Calculated properties

r²SCAN+rVV10 run on pseudomorphic Mg on Ti(0001), 2 monolayers (remark: the slab's magnetism may be an artefact) finished: work function (WF) = 4.10 eV, shortest distance between the first layer and substrate Ti atoms = 3.08 angstrom, unsigned Hirshfeld spin moment per atom in the outermost layer = 0.00 μ_B
rev-vdW-DF2 run on free-standing monolayer 1H-TaS2 with one Ta vacancy, periodic sheet model, 47 atoms per supercell finished: work function = 5.86 eV
r²SCAN+rVV10 run on clean W(110), inhibitor layer of benzenethiol (bound by PhSH → C6H5* + S* + ½ H2), 1.48 nm² periodic slab, molecular surface concentration 0.7 nm⁻² (remark: the first product reacted further; this form may be reached only by further steps) finished: surface work function = 4.47 eV
r²SCAN+rVV10 run on one cesium atom on free-standing graphene with a single carbon vacancy whose 3 rim atoms are replaced by nitrogen, adatom at its adsorption site, supercell with 71 sheet atoms finished: work function of the atom-bearing side = 3.20 eV
DFT-r2SCAN run on orthorhombic nickel monosilicide (NiSi) (#62), suspended 0.77 nm diameter [100]-oriented nanowire, 20 atoms/cell, cell formula Ni10Si10 (remark: this method missed its lab check on elements' work functions; partly reconstructed from the ideal cut) finished: WF = 4.54 eV
PBEsol on rescaled r²SCAN geometries run on hexagonal ruthenium metal (Ru) (#194), free-standing (0001) nanofilm (thickness 0.64 nm), slab of 3 atomic layers, ordered F adlayer (7.9 atoms/nm²) on the top surface (remark: this method missed its lab check on elements' work functions) finished: electron work function W, mean of the top and bottom sides = 5.84 eV
rev-vdW-DF2 run on NH2 adsorbed on Al/Co-terminated CoAl(110), cell cross-section 0.91 nm^2 finished: work function at an adsorbate density of 1.1 nm⁻² = 4.56 eV, average Bader charge per adsorbate at a coverage of 1.1 nm⁻² = -0.66 e, work function at an adsorbate density of 4.4 nm⁻² = 3.58 eV, average Bader charge per adsorbate at a coverage of 4.4 nm⁻² = -0.69 e, work function at an adsorbate density of 8.8 nm⁻² = 2.68 eV, average Bader charge per adsorbate at a coverage of 8.8 nm⁻² = -0.70 e
DFT-r2SCAN run on CoSi (P213), free-standing 0.65 nm diameter [100] nanowire, 14 atoms per repeat, as Co7Si7 (remark: this method missed its lab check on elements' work functions; partly reconstructed from the ideal cut; magnetic here, unlike the bulk, perhaps spuriously) finished: WF = 4.66 eV
r²SCAN+rVV10 run on pseudomorphic Pd on Cu(100), 1 monolayer finished: work function (WF) = 5.15 eV, shortest distance between the first layer and substrate Cu atoms = 2.63 angstrom, first-layer Bader charge per atom = -0.16 e, unsigned Hirshfeld spin moment per atom in the outermost layer = 0.00 μ_B, d-band centre of the outermost atomic layer, referenced to the Fermi energy = -2.25 eV
rev-vdW-DF2 run on Cp overlayer on the mixed N/Ti-terminated (100) face of TiN, cell cross-section 1.34 nm^2 finished: work function at an adsorbate density of 0.7 nm⁻² = 3.55 eV, average Bader charge per adsorbate at a coverage of 0.7 nm⁻² = -0.58 e, work function at an adsorbate density of 1.5 nm⁻² = 3.85 eV, average Bader charge per adsorbate at a coverage of 1.5 nm⁻² = -0.56 e, work function at an adsorbate density of 2.2 nm⁻² = 4.09 eV, average Bader charge per adsorbate at a coverage of 2.2 nm⁻² = -0.55 e
DFT-r2SCAN run on tetragonal tantalum phosphide (TaP) (#109), suspended 0.65 nm diameter [110]-oriented nanowire, 10 atoms/cell, cell formula Ta5P5 (remark: this method missed its lab check on elements' work functions; partly reconstructed from the ideal cut) finished: WF = 4.40 eV
PBEsol on rescaled r²SCAN geometries run on cubic PtAl (#198), suspended 0.55 nm diameter [100]-oriented nanowire, 8 atoms/cell, cell formula Al4Pt4 (remark: this method missed its lab check on elements' work functions; partly reconstructed from the ideal cut) finished: WF = 4.51 eV
rev-vdW-DF2 run on NH adlayer on the Si-terminated C49-TiSi2(021) surface (a < c < b), cell cross-section 1.36 nm^2 finished: work function at an adsorbate density of 5.9 nm⁻² = 3.68 eV, average Bader charge per adsorbate at a coverage of 5.9 nm⁻² = -1.40 e, work function at an adsorbate density of 7.4 nm⁻² = 3.36 eV, average Bader charge per adsorbate at a coverage of 7.4 nm⁻² = -1.42 e
r²SCAN+rVV10 run on clean Mo(110), inhibitor layer of butanal (bound by butanal → C4H7O* + ½ H2), 1.54 nm² periodic slab, molecular surface concentration 0.7 nm⁻² finished: surface work function = 4.33 eV
RPBE on rescaled r²SCAN geometries run on NiAl (Pm-3m), free-standing 1.49 nm diameter [111] nanowire, 74 atoms per repeat, as Al37Ni37 (remark: this method missed its lab check on elements' work functions) finished: WF = 4.56 eV
r²SCAN+rVV10 run on clean Cu(110), 0.72 nm^2 surface supercell finished: work function (WF) = 4.54 eV
r²SCAN+rVV10 run on Zn grown pseudomorphically on Mo(100), 3 atomic layers (remark: the slab's magnetism may be an artefact) finished: work function (WF) = 3.85 eV, shortest distance between the first layer and substrate Mo atoms = 2.69 angstrom, first-layer Bader charge per atom = -0.10 e, unsigned Hirshfeld spin moment per atom in the outermost layer = 0.00 μ_B
r²SCAN+rVV10 run on single iron atom on free-standing graphene with a divacancy whose 4 rim atoms alternate N, O, N, ..., adatom at its adsorption site, supercell with 70 sheet atoms finished: work function of the atom-bearing side = 3.75 eV
RPBE on rescaled r²SCAN geometries run on NbP (I41md), free-standing 0.67 nm thick (100) film, 4 atomic layers (remark: this method missed its lab check on elements' work functions) finished: WF = 4.54 eV
rev-vdW-DF2 run on CH2CHCHCH2 adsorbed on Ir(211), cell cross-section 1.09 nm^2 finished: work function at an adsorbate density of 3.7 nm⁻² = 4.06 eV, average Bader charge per adsorbate at a coverage of 3.7 nm⁻² = -0.27 e
r²SCAN+rVV10 run on free-standing graphene with a single C vacancy, at 4% biaxial tension, periodic sheet model, 71 atoms per supercell finished: work function = 4.65 eV
rev-vdW-DF2 run on C6H6 adlayer on Al-terminated Al3Ti(110), cell cross-section 1.4 nm^2 finished: work function at an adsorbate density of 0.7 nm⁻² = 4.00 eV, average Bader charge per adsorbate at a coverage of 0.7 nm⁻² = -0.04 e, work function at an adsorbate density of 1.4 nm⁻² = 3.85 eV, average Bader charge per adsorbate at a coverage of 1.4 nm⁻² = -0.05 e, work function at an adsorbate density of 2.1 nm⁻² = 3.83 eV, average Bader charge per adsorbate at a coverage of 2.1 nm⁻² = -0.06 e
PBEsol on rescaled r²SCAN geometries run on cubic metallic rhodium (Rh) (#225), free-standing (100) nanofilm (thickness 1.14 nm), 6-atomic-layer-thick film (remark: this method missed its lab check on elements' work functions) finished: WF = 5.22 eV
RPBE//r²SCAN+rVV10 run on Al(100) + 12.6 Cl/nm² (adsorbed on the bare surface), 1.27 nm^2 surface supercell (remark: a rebuilt layer, which a real surface needn't reach; r2SCAN+rVV10 missed its lab check on level shifts) finished: work function (WF) = 5.52 eV, work function shift with respect to the unmodified surface = 1.28 eV
rev-vdW-DF2 run on NO adlayer on Si-terminated Mo5Si3(110), cell cross-section 1.01 nm^2 (remark: at best metastable in rev-vdW-DF2; lies above a mixture of thinner and denser layers in rev-vdW-DF2) finished: work function at an adsorbate density of 8.0 nm⁻² = 6.29 eV, average Bader charge per adsorbate at a coverage of 8.0 nm⁻² = -1.10 e
r²SCAN+rVV10 run on pseudomorphic Re on Au(111), 1 monolayer finished: work function (WF) = 5.84 eV, shortest distance between the first layer and substrate Au atoms = 2.76 angstrom, first-layer Bader charge per atom = 0.19 e, unsigned Hirshfeld spin moment per atom in the outermost layer = 0.00 μ_B, d-band centre of the outermost atomic layer, referenced to the Fermi energy = -0.70 eV
r²SCAN+rVV10 run on clean Pt(111), 0.80 nm^2 surface supercell (remark: r2SCAN+rVV10's magnetism here may be an artefact) finished: work function (WF) = 5.79 eV
rev-vdW-DF2 run on CN-covered Al-terminated θ-CuAl2(001), cell cross-section 1.46 nm^2 (remark: the surface itself rearranges; at best metastable in rev-vdW-DF2; may be far too high, as forms that rebuild the surface were set aside) finished: work function at an adsorbate density of 10.9 nm⁻² = 6.77 eV, work function at an adsorbate density of 12.3 nm⁻² = 7.41 eV
r²SCAN+rVV10 run on initially bare RuO2(110), after replacing 7.7 O per nm² by 2 Cl each, 1.18 nm^2 surface supercell (remark: a rebuilt layer, which a real surface needn't reach; its electronic state is in doubt) finished: work function (WF) = 6.93 eV, work function shift with respect to the unmodified surface = 1.26 eV
rev-vdW-DF2 run on isolated Mn atom on defective free-standing ML 1H-TaS2 (one V_S, upper S sublayer), binding site reached from above, in-plane periodic sheet, 47 atoms per cell excluding the adatom finished: work function of the atom-bearing side = 5.67 eV
r²SCAN+rVV10 run on H/RuAl(110) with 1.0 H atoms nm⁻² adsorbed on the originally clean surface, 1.00 nm^2 surface supercell (remark: r2SCAN+rVV10's magnetism here may be an artefact; this method missed its lab check on level shifts) finished: work function (WF) = 4.82 eV, work function shift with respect to the unmodified surface = -0.01 eV
RPBE//r²SCAN+rVV10 run on Ni(100) + 4.2 N/nm² (adsorbed on the bare surface), 0.96 nm^2 surface supercell (remark: its electronic state is in doubt; r2SCAN+rVV10 missed its lab check on level shifts) finished: work function (WF) = 5.00 eV, work function shift with respect to the unmodified surface = 0.22 eV